HISS gives a Si dangling bond (backed by three N) with added Cl near the interface of SiO2 on Si3N4 (2.0 Å deep in a-Si$_{3}$N$_{4}$, measured from interface 1) (remark: one site in one model; shallow levels aren't counted; a lower structure may be missing) a Fermi-level-independent charge state in the band gap of amorphous Si$_{3}$N$_{4}$ of 0.00 e.